Calculated properties

compound  symmetry  theory  result
MgRuP  No. 189  r2SCAN  Im ε_inter at ħω = 3 eV 12; Im ε_inter at ħω = 5 eV 6.2
SrPdInGa  No. 160  r2SCAN  Im ε_inter at ħω = 0.5 eV 31; Im ε_inter at ħω = 0.75 eV 25; Im ε_inter at ħω = 1 eV 21; Im ε_inter at ħω = 1.25 eV 16; Im ε_inter at ħω = 1.5 eV 16; Im ε_inter at ħω = 2 eV 9.0
MgRh2Zn3  P21/m  r2SCAN  Im ε_inter at ħω = 0.5 eV 58; Im ε_inter at ħω = 0.75 eV 27; Im ε_inter at ħω = 1 eV 27; Im ε_inter at ħω = 1.25 eV 29; Im ε_inter at ħω = 1.5 eV 25; Im ε_inter at ħω = 2 eV 19
Mg₂NiZn₃  No. 166  r2SCAN  Im ε_inter at ħω = 3 eV 16; Im ε_inter at ħω = 5 eV 4.3
Sm9Sb5O5  P4/n  r2SCAN  Im ε_inter at ħω = 0.5 eV 7.8; Im ε_inter at ħω = 0.75 eV 2.4; Im ε_inter at ħω = 1 eV 2.0; Im ε_inter at ħω = 1.25 eV 1.9; Im ε_inter at ħω = 1.5 eV 2.7; Im ε_inter at ħω = 2 eV 5.8
Ag3Sc3SnSe8  R-3m  r2SCAN  Im ε_inter at ħω = 0.5 eV 0.86; Im ε_inter at ħω = 0.75 eV 0.84; Im ε_inter at ħω = 1 eV 0.89; Im ε_inter at ħω = 1.25 eV 1.1; Im ε_inter at ħω = 1.5 eV 1.1; Im ε_inter at ħω = 2 eV 3.3
SrAg₃In  No. 8  r2SCAN  Im ε_inter at ħω = 0.5 eV 56; Im ε_inter at ħω = 0.75 eV 52; Im ε_inter at ħω = 1 eV 43; Im ε_inter at ħω = 1.25 eV 39; Im ε_inter at ħω = 1.5 eV 27; Im ε_inter at ħω = 2 eV 13
YRhBi  No. 216  r2SCAN  Im ε_inter at ħω = 0.5 eV 28; Im ε_inter at ħω = 0.75 eV 6.6; Im ε_inter at ħω = 1 eV 2.3; Im ε_inter at ħω = 1.25 eV 1.3; Im ε_inter at ħω = 1.5 eV 1.2; Im ε_inter at ħω = 2 eV 9.9
Hf2ZrCu4Ge4  Immm  r2SCAN  Im ε_inter at ħω = 0.5 eV 43; Im ε_inter at ħω = 0.75 eV 26; Im ε_inter at ħω = 1 eV 26; Im ε_inter at ħω = 1.25 eV 20; Im ε_inter at ħω = 1.5 eV 17; Im ε_inter at ħω = 2 eV 19
Nb₉Mo₇  No. 221  r2SCAN  Im ε_inter at ħω = 3 eV 20; Im ε_inter at ħω = 5 eV 21
HfAgIn2  P4/mmm  r2SCAN  Im ε_inter at ħω = 0.5 eV 20; Im ε_inter at ħω = 0.75 eV 20; Im ε_inter at ħω = 1 eV 19; Im ε_inter at ħω = 1.25 eV 18; Im ε_inter at ħω = 1.5 eV 19; Im ε_inter at ħω = 2 eV 25
HfAs2  P4/nmm  r2SCAN  Im ε_inter at ħω = 3 eV 17; Im ε_inter at ħω = 5 eV 14
Ni2Ge3  Pnma  r2SCAN  Im ε_inter at ħω = 3 eV 23; Im ε_inter at ħω = 5 eV 11
Mg3Ir2Ga9  Immm  r2SCAN  Im ε_inter at ħω = 0.5 eV 58; Im ε_inter at ħω = 0.75 eV 43; Im ε_inter at ħω = 1 eV 38; Im ε_inter at ħω = 1.25 eV 26; Im ε_inter at ħω = 1.5 eV 29; Im ε_inter at ħω = 2 eV 27
Sc₄AsSe₄  No. 87  r2SCAN  Im ε_inter at ħω = 0.5 eV 3.4; Im ε_inter at ħω = 0.75 eV 1.7; Im ε_inter at ħω = 1 eV 1.4; Im ε_inter at ħω = 1.25 eV 2.0; Im ε_inter at ħω = 1.5 eV 4.5; Im ε_inter at ħω = 2 eV 5.9
YbRh2Ge2  I4/mmm  r2SCAN  Im ε_inter at ħω = 0.5 eV 67; Im ε_inter at ħω = 0.75 eV 48; Im ε_inter at ħω = 1 eV 32; Im ε_inter at ħω = 1.25 eV 25; Im ε_inter at ħω = 1.5 eV 17; Im ε_inter at ħω = 2 eV 17
LaPd2P2  P4/nmm  r2SCAN  Im ε_inter at ħω = 0.5 eV 50; Im ε_inter at ħω = 0.75 eV 43; Im ε_inter at ħω = 1 eV 37; Im ε_inter at ħω = 1.25 eV 20; Im ε_inter at ħω = 1.5 eV 12; Im ε_inter at ħω = 2 eV 11
CoNi₇  No. 225  r2SCAN  Im ε_inter at ħω = 3 eV 13; Im ε_inter at ħω = 5 eV 3.7
Ti₃Co₂Au  No. 123  r2SCAN  Im ε_inter at ħω = 3 eV 22; Im ε_inter at ħω = 5 eV 10
ZrAgAuZn  F-43m  r2SCAN  Im ε_inter at ħω = 0.5 eV 11; Im ε_inter at ħω = 0.75 eV 40; Im ε_inter at ħω = 1 eV 37; Im ε_inter at ħω = 1.25 eV 31; Im ε_inter at ħω = 1.5 eV 26; Im ε_inter at ħω = 2 eV 14
CaMnB₄  No. 65  r2SCAN  Im ε_inter at ħω = 3 eV 12; Im ε_inter at ħω = 5 eV 6.8
V2NiRh  I4/mmm  r2SCAN  Im ε_inter at ħω = 3 eV 22; Im ε_inter at ħω = 5 eV 9.6
Cu₂PS₄  No. 121  r2SCAN  Im ε_inter at ħω = 0.5 eV 8.8; Im ε_inter at ħω = 0.75 eV 5.8; Im ε_inter at ħω = 1 eV 6.1; Im ε_inter at ħω = 1.25 eV 1.5; Im ε_inter at ħω = 1.5 eV 2.3; Im ε_inter at ħω = 2 eV 2.0
FeAl (iron monoaluminide)  No. 74  r2SCAN  Im ε_inter at ħω = 3 eV 13; Im ε_inter at ħω = 5 eV 13
LaB2C  R-3m  r2SCAN  Im ε_inter at ħω = 3 eV 8.8; Im ε_inter at ħω = 5 eV 5.8
HfZr₂AgN  No. 123  r2SCAN  Im ε_inter at ħω = 3 eV 17; Im ε_inter at ħω = 5 eV 5.5
Pd₆Bi₂Te  No. 71  r2SCAN  Im ε_inter at ħω = 3 eV 14; Im ε_inter at ħω = 5 eV 6.0
Mn₄AlGeC₂  No. 187  r2SCAN  Im ε_inter at ħω = 0.5 eV 37; Im ε_inter at ħω = 0.75 eV 30; Im ε_inter at ħω = 1 eV 34; Im ε_inter at ħω = 1.25 eV 21; Im ε_inter at ħω = 1.5 eV 21; Im ε_inter at ħω = 2 eV 28
HfPd₉Zn₂  No. 123  r2SCAN  Im ε_inter at ħω = 3 eV 11; Im ε_inter at ħω = 5 eV 7.1
Y₂ZrCu  No. 123  r2SCAN  Im ε_inter at ħω = 0.5 eV 57; Im ε_inter at ħω = 0.75 eV 49; Im ε_inter at ħω = 1 eV 42; Im ε_inter at ħω = 1.25 eV 37; Im ε_inter at ħω = 1.5 eV 25; Im ε_inter at ħω = 2 eV 19
La2Ni2Si  Immm  r2SCAN  Im ε_inter at ħω = 3 eV 14; Im ε_inter at ħω = 5 eV 7.4
CaPt3Si  I4mm  r2SCAN  Im ε_inter at ħω = 0.5 eV 27; Im ε_inter at ħω = 0.75 eV 30; Im ε_inter at ħω = 1 eV 36; Im ε_inter at ħω = 1.25 eV 39; Im ε_inter at ħω = 1.5 eV 42; Im ε_inter at ħω = 2 eV 23